First-principles data

Crystal  Symmetry  Case  experimental value  Method  Remark  Average electron effective mass [m_0]
KTaO3  #221  ε_biax = +2% in the (110) plane, all other strains zero  unstrained KTaO3 (perovskite, Pm-3m): electron mass = 0.8 m_e (density-of-states, Seebeck coefficient)  PBEsol  -  0.40
ScAgHfS4  #74  -  -  r²SCAN  -  0.35
MgScAlTe4  #82  -0.5% uniaxial strain parallel to [110]  -  GLLB-SC  -  0.56
C5H4Br2OS2  C2/c  -  -  HLE16  -  2.73
CH6N4O4  P21/c  -  -  PBEsol+D3  doubtful  4.93
Ag2SiS3  #14  [010] axis strained by +3%, remaining dimensions unchanged  -  PBEsol  -  0.23
Ca5P8  C2/m  +1% biaxial strain in the (001) plane  -  PBEsol  -  0.48
C6H8N10O10  #2  3 GPa  -  HISS  -  3.39
YGaN2  #164  -  -  TASK  -  0.32
CaInNO  #29  -  -  PBEsol  -  0.27
C7H5N3S6  #2  -  -  TASK  doubtful  2.17
wurtzite AlAs  #186  -1% uniaxial strain parallel to [0001]  unstrained AlAs (F-43m): electron mass = 0.71 m_e (low temperature)  PBEsol  doubtful  0.31
InAl6Sb7  R3  -  -  r²SCAN  doubtful  0.30
Li4In2Al2Se3S5  P1  -  -  PBEsol  -  0.31
InCrGaF6  #5  -  -  PBEsol  doubtful: two programs disagree under PBEsol  2.29
SrPb2SnTe3S  #6  -2% uniaxial strain parallel to [100]  -  HSE06  -  0.31
LiAg2TaSe4  I-4  -4.5% uniaxial strain along [100]  -  r²SCAN  doubtful  0.76
C16H12N8S2  P-1  -  -  rVV10  doubtful  5.38
Cd3ZnSe4  #215  with the lattice vectors of Cd3ZnS4  -  HSE06  -  0.13
Zn2SiSe4  #122  -  -  PBEsol  -  0.37
C5FeO5  #15  ε_biax = +2.4% in the (100) plane, all other strains zero  -  r2SCAN+D3(BJ)  -  4.11
defect chalcopyrite HgGa2Se4  -  +3% uniaxial strain parallel to [001]  -  r²SCAN  -  0.14
GeClBr  #12  -  -  GAM  -  0.46
MgGeAs2  #122  +2.4% isotropic strain within the (100) plane  -  r²SCAN  -  0.09
Fr2AsOF5  #107  -1.6% uniaxial strain parallel to [110]  -  r²SCAN  -  0.66
BaZrN2  I-42d  -  -  OFR2  doubtful  0.88
Hf3Si3N8  #146  ε_biax = +4.5% in the (0001) plane, all other strains zero  -  AM05  -  2.15
SnFI  Pnma  -  -  optB88-vdW  doubtful  0.56
LuGaO3  #221  -  -  BEEF-vdW  -  0.52
LaTaO4  #36  -3% uniaxial strain parallel to [100]  -  r²SCAN  doubtful  1.32
La2Te2S  #166  ε_biax = +3% in the (0001) plane, all other strains zero  -  r2SCAN+D4  -  0.80
Br  #57  -  -  rVV10  -  1.05